Relaxed structures from a DFT study of Hf on Mo's site near the interface of amorphous HfO2 on monolayer MoS2

They can include metastable forms and reference structures, such as a clean host or a free molecule. Learned potentials proposed many of the starting structures, and made any amorphous part.

A periodic cell (H8Hf47Mo15O96S32, charge +2), relaxed in HSE06+D3(BJ):
198
Lattice="12.6898 0 0 0 10.9897 0 0 0 19.6023" pbc="T T T"
S 7.617 1.409 1.548
S 1.305 6.715 1.544
S 7.607 6.878 1.542
S 10.803 6.85 1.534
S 6.091 9.664 1.545
S 12.295 9.693 1.495
S 1.301 1.348 1.587
S 4.496 1.419 1.564
S 10.763 1.415 1.566
S 2.87 4.042 1.583
S 6.038 4.15 1.553
S 9.21 4.133 1.562
S 12.38 4.069 1.562
S 4.412 6.905 1.618
S 3.001 9.696 1.556
S 9.182 9.655 1.568
Mo 2.946 0.54 3.132
Mo 6.058 0.48 3.11
Mo 9.185 0.492 3.094
Mo 12.315 0.473 3.096
Mo 1.267 3.155 3.133
Mo 4.487 3.221 3.122
Mo 7.616 3.232 3.09
Mo 10.793 3.221 3.112
Mo 2.867 5.816 3.127
Mo 12.352 5.893 3.093
Mo 6.034 5.972 3.1
Mo 9.204 5.98 3.075
Hf 1.276 8.685 3.067
Mo 7.609 8.704 3.088
Mo 10.78 8.707 3.06
Mo 4.586 8.783 3.117
S 1.282 1.325 4.648
S 7.624 1.417 4.646
S 10.747 1.398 4.638
S 6.063 4.159 4.65
S 9.197 4.16 4.628
S 1.295 6.74 4.647
S 4.446 6.9 4.626
S 7.626 6.882 4.631
S 10.786 6.865 4.603
S 9.198 9.609 4.581
S 2.975 9.662 4.644
S 12.294 9.66 4.608
S 4.509 1.414 4.676
S 2.879 4.048 4.681
S 12.363 4.099 4.659
S 6.112 9.656 4.683
H 9.113 10.115 6.709
O 2.459 2.005 7.145
H 11.153 7.429 7.126
H 9.097 3.415 7.157
O 11.863 10.648 7.207
O 12.077 2.562 7.268
O 12.087 7.521 7.331
O 9.144 10.831 7.345
H 6.307 5.437 7.462
O 6.732 6.307 7.529
Hf 10.732 1.206 7.598
O 1.595 4.771 7.573
O 3.619 6.639 7.605
O 5.316 3.895 7.771
O 4.294 9.812 7.795
O 9.008 2.801 7.897
O 1.887 9.79 7.912
O 5.153 1.099 8.23
Hf 3.076 0.519 8.297
Hf 1.042 2.866 8.305
Hf 3.595 4.754 8.283
O 10.995 5.016 8.305
Hf 12.64 9.293 8.384
Hf 0.088 5.827 8.549
O 7.555 9.004 8.466
Hf 3.233 8.242 8.608
Hf 6.567 2.596 8.666
Hf 5.963 10.231 8.839
O 1.265 7.541 9.014
O 7.486 0.689 9.239
Hf 7.199 7.074 9.247
O 1.04 1.125 9.264
O 9.093 6.433 9.424
O 10.69 8.84 9.376
Hf 9.093 10.064 9.413
O 10.499 0.689 9.469
O 2.946 3.207 9.538
O 7.49 4.362 9.542
O 5.286 8.099 9.546
Hf 9.613 4.411 9.597
O 0.536 4.257 9.838
O 3.714 5.531 10.16
O 3.152 0.168 10.295
O 0.426 9.72 10.325
O 12.206 6.549 10.431
O 5.936 2.544 10.522
O 11.101 3.189 10.567
O 3.042 8.28 10.722
O 8.449 8.545 10.839
O 5.78 10.58 10.766
Hf 10.217 7.35 10.927
O 8.546 2.643 11.036
O 6.482 6.218 11.048
Hf 1.157 0.526 11.169
Hf 0.869 7.96 11.155
Hf 10.302 1.575 11.34
Hf 4.609 6.986 11.277
O 8.87 10.937 11.31
Hf 7.096 1.069 11.43
Hf 2.972 3.968 11.449
O 10.269 5.345 11.358
Hf 6.857 4.163 11.553
Hf 12.209 4.666 11.617
Hf 4.035 10.209 11.85
O 1.525 5.376 11.942
O 1.804 2.294 12.072
O 11.642 8.267 12.106
O 12.051 0.769 12.198
O 4.904 4.24 12.287
O 5.207 8.603 12.472
O 2.063 10.24 12.459
Hf 8.281 9.308 12.758
O 4.555 0.645 13.028
O 6.869 2.435 13.045
O 8.196 4.69 13.041
O 9.289 7.406 12.981
O 1.525 7.873 13.001
O 3.776 6.535 13.123
O 7.136 10.876 13.17
O 9.822 1.698 13.312
O 12.324 3.577 13.348
O 9.97 9.837 13.525
O 12.211 6.151 13.63
O 2.807 4.012 13.666
Hf 1.802 6.064 13.959
Hf 11.078 7.95 14.039
Hf 11.202 0.359 14.137
Hf 1.339 2.593 14.124
O 6.042 5.965 14.201
Hf 8.557 3.033 14.285
Hf 5.032 7.747 14.316
Hf 5.914 0.911 14.43
Hf 4.66 4.475 14.433
Hf 8.076 6.302 14.4
O 7.197 8.33 14.382
Hf 1.621 9.448 14.358
O 12.277 9.591 14.526
O 1.72 0.535 14.655
O 3.578 9.11 14.818
O 4.819 2.519 15.146
O 10.025 6.195 15.127
Hf 11.594 4.789 15.154
O 12.471 1.762 15.345
O 0.959 4.552 15.298
O 1.385 7.533 15.345
O 7.545 1.801 15.535
O 10.211 3.286 15.454
O 7.846 4.555 15.527
O 3.453 5.823 15.461
O 5.726 10.329 15.664
O 10.212 0.546 15.82
O 9.991 8.723 15.886
O 2.29 2.588 16.098
O 12.022 6.532 16.408
O 5.254 7.823 16.352
O 7.867 6.974 16.492
Hf 7.073 8.934 16.549
O 5.308 4.527 16.617
O 1.672 9.674 16.622
Hf 1.305 0.719 16.7
Hf 3.9 9.51 16.829
Hf 11.254 2.092 17.026
Hf 4.256 2.45 17.099
O 11.865 4.079 17.147
Hf 10.219 7.121 17.102
Hf 0.861 7.719 17.216
O 8.106 10.522 17.194
O 3.358 0.532 17.305
Hf 1.249 3.979 17.267
Hf 7.215 5.096 17.328
Hf 10.3 10.186 17.347
O 12.1 0.134 17.421
Hf 3.82 5.981 17.429
Hf 7.776 1.566 17.495
O 1.663 5.913 17.843
O 3.084 7.914 17.803
O 5.829 1.563 17.94
O 11.685 8.448 17.936
O 0.582 2.216 18.013
O 3.273 3.986 18.062
O 5.66 9.481 18.141
O 9.767 1.301 18.203
O 7.817 3.454 18.156
O 9.204 5.671 18.237
O 9.084 8.526 18.305
H 5.84 10.391 18.416
H 9.581 4.841 18.537
O 5.672 6.144 18.55
H 5.829 7.04 18.861
H 9.026 8.326 19.237

A periodic cell (H16Hf93Mo31O192S64, charge +1, net moment 1 μB), relaxed in HSE06+D3(BJ):
396
Lattice="12.6898 10.9897 0 -12.6898 10.9897 0 0 0 19.6023" pbc="T T T"
S -3.459 4.124 1.543
S -0.301 4.06 1.547
S 1.295 6.743 1.522
S -5.076 6.89 1.525
S -1.881 6.869 1.528
S 7.621 6.886 1.531
S -9.814 9.634 1.544
S -3.543 9.683 1.545
S -0.4 9.717 1.485
S 3.004 9.72 1.525
S 9.241 9.651 1.547
S -5.099 12.397 1.538
S 4.499 12.436 1.547
S 7.644 12.394 1.536
S -6.664 15.124 1.548
S -0.293 15.124 1.55
S 6.046 15.143 1.54
S -1.877 17.86 1.518
S 1.295 17.865 1.539
S -0.276 20.62 1.516
S 1.288 1.355 1.556
S 2.877 4.06 1.571
S 4.436 6.905 1.594
S -6.684 9.642 1.56
S 6.102 9.668 1.552
S -8.249 12.362 1.559
S -1.931 12.442 1.56
S 1.298 12.384 1.572
S 10.816 12.365 1.56
S -3.479 15.134 1.55
S 2.866 15.13 1.574
S 4.435 17.887 1.567
Mo -1.949 8.743 3.034
Hf 1.301 8.717 3.05
Mo -1.857 19.693 3.046
Mo -0.295 0.443 3.09
Mo -1.89 3.199 3.097
Mo 1.282 3.17 3.111
Mo -0.314 5.881 3.072
Mo 2.875 5.866 3.101
Mo -6.647 5.981 3.076
Mo -3.48 5.974 3.055
Mo 6.041 5.971 3.083
Mo -8.246 8.718 3.099
Mo -5.104 8.716 3.068
Mo 7.652 8.716 3.072
Mo 4.562 8.766 3.099
Mo -9.828 11.445 3.105
Mo -6.665 11.462 3.095
Mo -3.52 11.5 3.081
Mo -0.373 11.508 3.078
Mo 2.947 11.546 3.102
Mo 6.07 11.49 3.091
Mo 9.22 11.468 3.081
Mo -8.223 14.183 3.105
Mo -5.078 14.224 3.078
Mo 1.281 14.209 3.109
Mo 4.476 14.242 3.098
Mo 7.636 14.225 3.071
Mo -1.895 14.251 3.102
Mo -3.48 16.972 3.063
Mo -0.296 16.957 3.074
Mo 2.871 16.96 3.098
Mo 1.292 19.695 3.068
S 1.267 1.34 4.641
S -0.313 4.094 4.633
S -3.478 4.154 4.613
S 1.285 6.766 4.628
S -5.061 6.892 4.605
S -1.898 6.888 4.564
S 4.464 6.898 4.612
S 7.636 6.891 4.611
S -9.834 9.612 4.635
S -6.662 9.628 4.638
S -3.525 9.628 4.565
S 9.252 9.604 4.573
S -0.404 9.673 4.579
S 2.974 9.695 4.633
S 6.119 9.66 4.645
S -8.238 12.357 4.646
S -5.094 12.402 4.629
S -1.948 12.419 4.628
S 1.276 12.362 4.612
S 4.507 12.433 4.647
S 7.646 12.405 4.623
S 10.792 12.353 4.627
S -6.643 15.136 4.626
S 2.881 15.137 4.643
S -3.495 15.162 4.621
S -0.3 15.155 4.635
S 6.067 15.155 4.62
S -1.893 17.875 4.589
S 1.286 17.874 4.622
S 4.463 17.873 4.63
S -0.285 20.582 4.596
S 2.886 4.07 4.654
H -3.653 10.123 6.687
H 9.053 10.121 6.684
H -1.469 7.441 7.008
H -1.463 18.426 7
H -3.664 3.414 7.143
H -3.655 14.402 7.145
O 11.874 10.667 7.25
O -10.222 13.024 7.205
O 2.465 13.013 7.194
O -0.635 2.576 7.315
O -0.574 7.528 7.345
O -0.81 10.672 7.25
O 9.137 10.806 7.349
O -0.633 13.567 7.315
O -3.546 10.807 7.351
O -0.573 18.514 7.35
O -5.97 6.305 7.549
O 6.719 6.304 7.549
H -6.399 16.43 7.452
H 6.293 16.429 7.451
O 1.584 4.774 7.604
O 3.619 6.631 7.635
Hf -1.972 12.197 7.564
Hf 10.716 12.193 7.558
O 1.587 15.764 7.605
O 3.618 17.626 7.636
O -8.403 9.814 7.815
O 4.29 9.81 7.817
O -7.378 14.885 7.796
O 5.314 14.885 7.793
O -10.806 9.793 7.945
O 1.887 9.79 7.942
O -3.728 13.806 7.903
O 8.955 13.807 7.901
O 5.154 12.09 8.247
Hf 1.029 2.866 8.325
Hf 3.582 4.744 8.289
O -1.698 5.021 8.323
Hf -9.616 11.517 8.312
Hf 3.075 11.513 8.309
O -7.537 12.091 8.252
Hf 1.034 13.856 8.32
Hf 3.585 15.738 8.286
O -1.696 16.009 8.327
Hf -0.049 9.299 8.394
Hf -0.052 20.288 8.395
O -5.141 8.999 8.478
O 7.548 8.998 8.479
Hf 0.084 5.833 8.558
Hf -9.461 8.244 8.621
Hf 3.232 8.24 8.622
Hf 0.086 16.821 8.56
Hf -6.12 13.59 8.664
Hf 6.571 13.591 8.662
Hf -6.731 10.231 8.843
Hf 5.961 10.232 8.843
O 1.269 7.536 9.042
O 1.268 18.525 9.044
O -5.207 11.674 9.247
O 7.482 11.674 9.247
O 1.038 1.128 9.289
Hf -5.498 7.069 9.255
Hf 7.192 7.068 9.256
O 1.042 12.119 9.289
O -3.601 6.436 9.431
O -1.999 8.848 9.394
Hf -3.6 10.067 9.407
Hf 9.089 10.067 9.406
O 10.461 11.705 9.447
O -3.601 17.425 9.432
O -2 19.838 9.396
O -2.226 11.703 9.451
O 2.944 3.217 9.577
Hf -3.084 4.414 9.6
O -7.407 8.099 9.56
O 5.284 8.095 9.562
O 2.947 14.207 9.57
O -5.208 15.364 9.56
Hf -3.083 15.403 9.601
O 7.481 15.367 9.559
O 0.534 4.265 9.865
O 0.536 15.251 9.867
O 3.707 5.539 10.174
O 3.706 16.53 10.172
O 0.425 9.722 10.342
O -9.538 11.169 10.314
O 3.154 11.167 10.313
O 0.424 20.711 10.344
O -0.492 6.554 10.443
O -0.492 17.543 10.444
O -6.75 13.533 10.527
O 5.94 13.533 10.525
O -1.596 3.198 10.579
O -1.596 14.186 10.581
O 3.044 8.29 10.739
O 3.042 19.282 10.738
O -4.246 8.547 10.848
O 8.444 8.546 10.848
O -6.914 10.578 10.774
O 5.778 10.578 10.774
Hf -2.478 7.356 10.931
Hf -2.478 18.345 10.931
O -4.148 13.632 11.036
O 8.542 13.633 11.034
O -6.212 6.222 11.066
O 6.48 6.22 11.067
Hf 0.866 7.961 11.166
Hf -11.531 11.518 11.182
Hf 1.16 11.519 11.182
Hf 0.866 18.95 11.167
Hf 4.608 6.987 11.285
O -3.823 10.935 11.313
O 8.867 10.935 11.312
Hf -2.392 12.563 11.33
Hf 10.297 12.564 11.327
Hf 4.606 17.979 11.282
O -2.429 5.35 11.366
Hf -5.596 12.057 11.429
Hf 7.094 12.058 11.429
O -2.429 16.339 11.367
Hf 2.964 3.982 11.461
Hf 2.961 14.973 11.457
Hf -0.49 4.675 11.624
Hf -5.84 15.15 11.558
Hf 6.848 15.151 11.557
Hf -0.49 15.664 11.625
Hf -8.66 10.207 11.857
Hf 4.032 10.205 11.856
O 1.516 5.392 11.959
O 1.514 16.383 11.959
O 1.799 2.297 12.092
O -1.052 8.269 12.116
O 1.8 13.288 12.091
O -1.052 19.257 12.117
O -0.647 0.772 12.194
O -0.645 11.762 12.196
O -7.791 15.227 12.297
O 4.896 15.224 12.295
O -7.485 8.606 12.483
O 5.209 8.605 12.483
O -10.627 10.241 12.475
O 2.064 10.241 12.473
Hf -4.416 9.308 12.761
Hf 8.273 9.308 12.761
O -4.495 4.689 13.039
O -3.405 7.407 12.987
O 1.521 7.878 13.014
O -8.14 11.631 13.039
O 4.551 11.628 13.04
O -5.823 13.423 13.048
O 6.866 13.424 13.046
O -4.494 15.677 13.041
O -3.406 18.396 12.987
O 1.52 18.868 13.016
O 3.77 6.539 13.13
O 3.768 17.527 13.125
O -5.557 10.878 13.174
O 7.134 10.879 13.175
O -2.872 12.688 13.308
O 9.817 12.69 13.305
O -0.371 3.586 13.357
O -0.37 14.577 13.359
O -2.725 9.839 13.524
O 9.965 9.839 13.52
O -0.484 6.158 13.642
O -0.484 17.149 13.648
O 2.8 4.02 13.681
O 2.797 15.012 13.681
Hf 1.797 6.071 13.971
Hf -1.62 7.953 14.047
Hf 1.794 17.06 13.973
Hf -1.622 18.943 14.046
Hf 1.332 2.599 14.133
Hf -1.493 11.351 14.135
Hf 11.195 11.353 14.131
Hf 1.332 13.589 14.133
O -6.653 5.965 14.195
O 6.037 5.966 14.198
Hf -7.666 7.745 14.323
Hf 5.031 7.749 14.325
Hf -4.137 14.019 14.285
Hf 8.552 14.021 14.282
Hf 4.655 4.479 14.442
Hf -4.619 6.301 14.399
O -5.499 8.327 14.383
O 7.194 8.327 14.386
Hf 1.616 9.451 14.369
Hf -6.778 11.898 14.438
Hf 5.912 11.896 14.439
Hf 4.653 15.468 14.439
Hf -4.619 17.289 14.4
Hf 1.612 20.44 14.371
O -0.418 9.595 14.526
O -0.422 20.585 14.528
O -10.979 11.526 14.661
O 1.712 11.527 14.659
O -9.122 9.106 14.826
O 3.572 9.107 14.827
O -2.671 6.194 15.129
O -7.881 13.505 15.143
O 4.807 13.505 15.14
O -2.671 17.184 15.131
Hf -1.103 4.792 15.161
Hf -1.103 15.781 15.167
O -0.229 1.764 15.34
O 0.954 4.559 15.308
O -0.229 12.753 15.341
O 0.953 15.55 15.312
O 1.371 7.538 15.357
O 1.364 18.526 15.361
O -2.485 3.287 15.451
O -4.853 4.553 15.517
O 3.452 5.838 15.465
O -5.148 12.788 15.537
O 7.54 12.794 15.536
O -2.484 14.276 15.453
O -4.854 15.538 15.518
O 3.453 16.832 15.461
O -6.971 10.322 15.66
O 5.722 10.321 15.663
O -2.483 11.532 15.812
O 10.206 11.534 15.808
O -2.706 8.72 15.88
O 9.973 8.72 15.877
O 2.277 2.59 16.099
O 2.277 13.58 16.1
O -0.675 6.532 16.42
O -7.441 7.821 16.352
O 5.254 7.822 16.355
O -0.681 17.518 16.432
O -4.827 6.966 16.483
O 7.861 6.959 16.482
Hf -5.622 8.924 16.562
Hf 7.077 8.922 16.569
O -11.031 9.676 16.63
O 1.664 9.676 16.629
O -7.388 15.514 16.603
O 5.302 15.515 16.599
Hf -11.395 11.71 16.704
Hf 1.299 11.71 16.704
Hf -8.792 9.512 16.835
Hf 3.903 9.513 16.836
Hf -1.445 2.093 17.025
Hf -1.443 13.079 17.027
O -0.834 4.08 17.147
Hf -2.479 7.124 17.107
Hf -8.443 13.442 17.098
Hf 4.248 13.445 17.095
Hf -2.488 18.115 17.108
Hf 0.853 7.724 17.229
O -4.592 10.521 17.175
O 8.096 10.532 17.169
O -0.834 15.066 17.15
Hf 0.847 18.713 17.233
Hf 1.241 3.982 17.276
Hf -5.475 5.091 17.326
Hf -2.399 10.189 17.348
Hf 10.284 10.193 17.342
O -9.339 11.522 17.297
O 3.353 11.523 17.295
Hf 1.241 14.971 17.28
Hf -5.475 16.075 17.328
Hf 3.816 5.984 17.437
O -0.596 11.121 17.409
O 12.089 11.124 17.41
Hf 3.814 16.976 17.435
Hf -4.924 12.548 17.501
Hf 7.765 12.556 17.5
O 1.656 5.917 17.838
O 3.078 7.915 17.796
O 1.653 16.907 17.842
O 3.073 18.905 17.794
O -1.022 8.458 17.927
O -6.871 12.56 17.921
O 5.818 12.561 17.923
O -1.039 19.454 17.927
O 0.567 2.215 18.003
O 3.264 3.993 18.045
O 0.57 13.202 18.006
O 3.265 14.984 18.041
O -7.035 9.464 18.131
O 5.659 9.471 18.136
O -4.862 14.434 18.138
O 7.823 14.441 18.141
O -3.498 5.669 18.221
O -2.927 12.274 18.189
O 9.759 12.284 18.184
O -3.501 16.658 18.224
O -3.634 8.526 18.285
O 9.024 8.528 18.268
O -7.015 6.112 18.519
O 5.675 6.109 18.528
H -6.852 10.346 18.477
H 5.839 10.362 18.463
H -3.127 4.865 18.59
H -3.126 15.859 18.599
H -6.854 6.933 18.989
H 5.839 6.935 18.988
H -3.722 8.362 19.223
H 8.929 8.389 19.21

A periodic cell (H16Hf93Mo31O192S64), relaxed in HSE06+D3(BJ):
396
Lattice="12.6898 10.9897 0 -12.6898 10.9897 0 0 0 19.6023" pbc="T T T"
S -3.47 4.146 1.544
S -0.32 4.092 1.545
S 1.279 6.763 1.512
S -5.089 6.912 1.522
S -1.9 6.891 1.516
S 7.603 6.909 1.527
S -9.831 9.655 1.538
S -3.552 9.7 1.541
S -0.421 9.745 1.479
S 2.98 9.739 1.523
S 9.225 9.676 1.542
S -5.115 12.417 1.536
S 7.634 12.418 1.531
S 4.48 12.455 1.547
S -6.682 15.143 1.546
S -0.314 15.142 1.55
S 6.035 15.162 1.537
S -1.896 17.879 1.517
S 1.276 17.885 1.533
S -0.294 20.641 1.513
S 1.269 1.377 1.552
S 2.856 4.08 1.568
S 4.413 6.922 1.58
S -6.699 9.664 1.555
S 6.083 9.691 1.552
S -8.268 12.382 1.553
S 1.269 12.403 1.565
S 10.803 12.39 1.561
S -1.95 12.462 1.565
S 2.85 15.147 1.569
S -3.498 15.153 1.551
S 4.419 17.907 1.561
Mo -1.954 8.749 3.027
Hf 1.262 8.73 3.043
Mo -1.874 19.715 3.042
Mo -0.311 0.463 3.088
Mo -1.901 3.222 3.097
Mo 1.263 3.192 3.106
Mo -0.335 5.926 3.063
Mo 2.86 5.897 3.09
Mo -6.661 6.001 3.07
Mo -3.495 5.996 3.053
Mo 6.019 5.995 3.075
Mo -8.263 8.74 3.092
Mo -5.119 8.74 3.063
Mo 7.637 8.739 3.065
Mo 4.523 8.785 3.089
Mo -9.846 11.466 3.099
Mo -6.684 11.483 3.091
Mo -3.539 11.518 3.08
Mo -0.383 11.531 3.076
Mo 2.917 11.549 3.092
Mo 6.06 11.516 3.086
Mo 9.206 11.491 3.079
Mo -8.244 14.2 3.098
Mo -5.096 14.244 3.077
Mo 1.265 14.229 3.104
Mo 7.624 14.246 3.069
Mo -1.918 14.272 3.104
Mo 4.462 14.263 3.091
Mo -3.501 16.991 3.062
Mo -0.313 16.978 3.07
Mo 2.853 16.979 3.09
Mo 1.275 19.714 3.062
S 1.251 1.364 4.636
S -0.327 4.13 4.627
S 2.868 4.095 4.642
S -3.491 4.178 4.612
S 1.272 6.786 4.619
S -5.076 6.915 4.598
S -1.914 6.913 4.566
S 4.438 6.914 4.603
S 7.613 6.916 4.604
S -9.85 9.632 4.628
S -6.677 9.648 4.633
S -3.533 9.641 4.558
S 9.233 9.625 4.568
S -0.422 9.697 4.574
S 2.954 9.716 4.618
S 6.097 9.68 4.63
S -8.257 12.377 4.641
S -5.114 12.421 4.627
S -1.966 12.435 4.627
S 1.251 12.382 4.607
S 7.632 12.428 4.621
S 10.778 12.376 4.629
S 4.488 12.45 4.632
S -6.666 15.16 4.619
S -3.517 15.182 4.622
S -0.315 15.174 4.63
S 2.866 15.156 4.636
S 6.052 15.177 4.614
S -1.911 17.896 4.585
S 1.271 17.893 4.616
S 4.447 17.894 4.621
S -0.301 20.601 4.59
H -3.664 10.13 6.668
H 9.034 10.12 6.677
H -1.408 7.441 6.922
H -1.426 18.426 6.949
H -3.673 3.406 7.137
H -3.676 14.401 7.14
O -10.217 13.023 7.215
O 2.474 13.017 7.21
O -0.637 2.573 7.332
O -0.549 7.525 7.343
O -0.798 10.679 7.266
O 11.881 10.666 7.258
O -0.635 13.57 7.329
O -0.557 18.511 7.35
O -3.54 10.794 7.351
O 9.14 10.793 7.353
H -6.399 16.425 7.447
H 6.294 16.425 7.448
Hf -1.972 12.195 7.548
Hf 10.715 12.189 7.546
O 1.587 4.768 7.613
O -5.972 6.299 7.558
O 6.721 6.297 7.555
O 3.626 6.623 7.645
O 1.589 15.76 7.612
O 3.623 17.618 7.644
O -8.4 9.808 7.82
O 4.295 9.803 7.822
O -7.373 14.878 7.8
O 5.317 14.878 7.799
O -3.741 13.809 7.902
O 8.95 13.805 7.9
O -10.802 9.788 7.952
O 1.892 9.784 7.951
Hf 1.03 2.862 8.331
Hf 3.585 4.735 8.289
O -1.692 5.016 8.329
Hf -9.612 11.513 8.313
Hf 3.08 11.508 8.31
O -7.533 12.086 8.255
O 5.159 12.083 8.252
Hf 1.036 13.851 8.325
Hf 3.587 15.729 8.287
O -1.693 16.006 8.333
Hf -0.044 9.295 8.393
Hf -0.048 20.284 8.396
O -5.139 8.994 8.48
O 7.551 8.989 8.484
Hf 0.088 5.83 8.557
Hf -9.457 8.238 8.625
Hf 3.236 8.233 8.624
Hf 0.088 16.817 8.561
Hf -6.114 13.586 8.661
Hf 6.576 13.585 8.661
Hf -6.727 10.227 8.842
Hf 5.965 10.225 8.844
O 1.275 7.527 9.052
O 1.273 18.519 9.051
O -5.204 11.668 9.246
O 7.486 11.667 9.249
O 1.045 1.123 9.295
Hf -5.494 7.065 9.258
Hf 7.194 7.059 9.259
O 1.048 12.114 9.294
O -3.598 6.43 9.434
O -1.993 8.845 9.399
Hf -3.594 10.063 9.4
Hf 9.094 10.061 9.404
O -2.234 11.708 9.441
O 10.456 11.705 9.441
O -3.597 17.42 9.435
O -1.994 19.833 9.401
O 2.95 3.211 9.584
Hf -3.081 4.408 9.599
O -7.403 8.094 9.566
O 5.288 8.088 9.566
O 2.951 14.205 9.579
O -5.207 15.365 9.564
Hf -3.082 15.398 9.602
O 7.484 15.361 9.563
O 0.539 4.261 9.872
O 0.54 15.248 9.873
O 3.711 5.534 10.178
O 3.71 16.526 10.175
O 0.431 9.717 10.345
O -9.532 11.164 10.318
O 3.16 11.164 10.316
O 0.429 20.706 10.347
O -0.49 6.55 10.444
O -0.489 17.538 10.446
O -6.744 13.527 10.526
O 5.945 13.526 10.526
O -1.593 3.193 10.582
O -1.592 14.183 10.584
O 3.049 8.287 10.743
O 3.047 19.277 10.743
O -4.242 8.541 10.848
O -6.909 10.572 10.775
O 5.782 10.57 10.776
Hf -2.474 7.352 10.93
O 8.448 8.54 10.851
Hf -2.475 18.34 10.933
O -4.143 13.627 11.032
O 8.546 13.626 11.034
O -6.207 6.216 11.069
O 6.483 6.215 11.074
Hf 0.869 7.955 11.167
Hf -11.525 11.513 11.185
Hf 1.167 11.514 11.184
Hf 0.869 18.944 11.169
Hf 4.611 6.982 11.287
O -3.818 10.928 11.31
O 8.871 10.928 11.312
Hf -2.388 12.556 11.324
Hf 10.301 12.557 11.323
Hf 4.611 17.973 11.284
O -2.427 5.346 11.367
Hf -5.59 12.051 11.427
Hf 7.098 12.051 11.429
O -2.426 16.335 11.37
Hf 2.966 3.98 11.463
Hf 2.965 14.971 11.46
Hf -0.488 4.671 11.625
Hf -5.838 15.144 11.56
Hf 6.852 15.144 11.558
Hf -0.487 15.66 11.626
Hf -8.655 10.2 11.858
Hf 4.036 10.199 11.857
O 1.517 5.39 11.963
O 1.517 16.382 11.962
O 1.803 2.292 12.096
O -1.048 8.263 12.117
O 1.804 13.283 12.094
O -1.048 19.252 12.12
O -0.643 0.766 12.192
O -0.642 11.757 12.192
O -7.789 15.218 12.299
O 4.9 15.219 12.297
O -7.478 8.6 12.485
O 5.213 8.6 12.486
O -10.622 10.235 12.477
O 2.069 10.236 12.476
Hf -4.413 9.302 12.76
Hf 8.276 9.301 12.763
O -4.491 4.683 13.039
O -3.401 7.402 12.987
O 1.526 7.874 13.017
O -8.137 11.622 13.043
O 4.556 11.621 13.042
O -5.818 13.416 13.047
O 6.871 13.417 13.047
O -4.49 15.67 13.04
O -3.402 18.39 12.989
O 1.524 18.863 13.019
O 3.773 6.532 13.13
O 3.772 17.523 13.127
O -5.553 10.872 13.173
O 7.139 10.873 13.176
O -2.869 12.683 13.303
O 9.821 12.684 13.303
O -0.367 3.583 13.359
O -0.365 14.573 13.36
O -2.722 9.834 13.521
O 9.968 9.833 13.521
O -0.48 6.155 13.649
O 2.801 4.017 13.684
O 2.801 15.009 13.684
O -0.48 17.145 13.651
Hf 1.799 6.067 13.975
Hf -1.618 7.949 14.048
Hf 1.798 17.056 13.976
Hf -1.62 18.937 14.049
Hf 1.334 2.595 14.135
Hf -1.49 11.348 14.131
Hf 11.198 11.348 14.13
Hf 1.335 13.585 14.135
O -6.649 5.96 14.194
O 6.041 5.959 14.196
Hf -7.66 7.741 14.325
Hf 5.033 7.742 14.327
Hf -4.134 14.012 14.284
Hf 8.556 14.015 14.283
Hf 4.657 4.474 14.444
Hf -4.615 6.295 14.4
O -5.494 8.32 14.384
O 7.197 8.319 14.387
Hf 1.618 9.446 14.372
Hf -6.773 11.89 14.439
Hf 5.917 11.889 14.442
Hf 4.658 15.464 14.443
Hf -4.615 17.282 14.401
Hf 1.615 20.435 14.373
O -0.416 9.592 14.523
O -0.419 20.58 14.527
O -10.977 11.521 14.66
O 1.716 11.522 14.66
O -9.12 9.098 14.828
O 3.573 9.099 14.829
O -2.666 6.189 15.131
O -7.879 13.498 15.14
O 4.81 13.498 15.139
O -2.667 17.177 15.133
Hf -1.1 4.787 15.167
Hf -1.1 15.776 15.168
O -0.228 1.758 15.338
O 0.957 4.554 15.311
O -0.226 12.749 15.337
O 0.957 15.546 15.314
O -2.481 3.281 15.45
O 1.366 7.533 15.36
O -2.48 14.27 15.45
O 1.364 18.522 15.363
O -4.85 4.546 15.515
O 3.457 5.838 15.464
O -5.144 12.782 15.537
O 7.544 12.787 15.537
O -4.852 15.531 15.515
O 3.456 16.829 15.463
O -6.968 10.311 15.656
O 5.724 10.312 15.661
O -2.48 11.526 15.807
O 10.209 11.526 15.806
O -2.701 8.712 15.876
O 9.978 8.712 15.876
O 2.279 2.584 16.099
O 2.279 13.576 16.099
O -0.673 6.52 16.433
O -7.438 7.814 16.353
O 5.256 7.815 16.356
O -0.678 17.513 16.435
O -4.823 6.958 16.481
O 7.865 6.951 16.48
Hf -5.617 8.915 16.569
Hf 7.078 8.912 16.575
O -11.029 9.67 16.631
O 1.666 9.671 16.629
O -7.385 15.508 16.596
O 5.305 15.51 16.593
Hf -11.392 11.704 16.704
Hf 1.301 11.705 16.704
Hf -8.788 9.506 16.837
Hf 3.906 9.507 16.839
Hf -1.442 2.085 17.026
Hf -1.44 13.073 17.026
O -0.831 4.07 17.148
Hf -2.477 7.12 17.112
Hf -8.44 13.436 17.096
Hf 4.25 13.44 17.094
O -0.832 15.06 17.148
Hf -2.485 18.109 17.111
Hf 0.855 7.719 17.236
O -4.59 10.517 17.165
O 8.098 10.524 17.163
Hf 0.849 18.708 17.237
Hf 1.244 3.975 17.28
Hf -5.469 5.083 17.328
Hf -2.396 10.184 17.347
Hf 10.286 10.187 17.344
O -9.336 11.516 17.293
O 3.356 11.518 17.291
Hf 1.244 14.966 17.282
Hf -5.47 16.067 17.329
Hf 3.819 5.98 17.439
O -0.593 11.117 17.402
O 12.092 11.116 17.405
Hf 3.819 16.972 17.438
Hf -4.922 12.54 17.503
Hf 7.766 12.547 17.503
O 1.662 5.91 17.834
O 3.078 7.909 17.791
O 1.656 16.903 17.841
O 3.075 18.9 17.792
O -1.022 8.459 17.921
O -6.869 12.554 17.914
O 5.82 12.556 17.916
O -1.038 19.449 17.926
O 0.57 2.206 18.001
O 3.268 3.987 18.039
O 0.57 13.197 18
O 3.268 14.98 18.036
O -7.033 9.46 18.129
O 5.661 9.46 18.134
O -4.856 14.426 18.132
O 7.83 14.431 18.135
O -3.498 5.661 18.214
O -2.924 12.265 18.181
O 9.762 12.27 18.18
O -3.5 16.651 18.22
O -3.637 8.524 18.278
O 9.024 8.523 18.266
O -7.01 6.091 18.515
O 5.678 6.087 18.521
H -6.852 10.337 18.488
H 5.841 10.341 18.486
H -3.129 4.875 18.622
H -3.128 15.863 18.622
H -6.848 6.87 19.051
H 5.84 6.867 19.057
H -3.722 8.393 19.222
H 8.925 8.394 19.209
